[PBEsol] Ba1 Ca1 O9 Sr2 Ta2 (P-3m1) (remark: doubtful: the cell and its end members may not have kept one structure): enthalpy of mixing ΔH_mix from the P-3m1 end members Ba3CaTa2O9 and Sr3CaTa2O9 = 8.276 meV per atom